MACE-MPA-0 (machine-learned potential) gives Ti4C3N (R-3m) (-2.25% biaxial strain in the (0001) plane) a volume of 9.7 Å³/atom.
r²SCAN gives MgZn3O4 (magnesium zinc oxide) (Cm) a volume of 11.9 Å³/atom.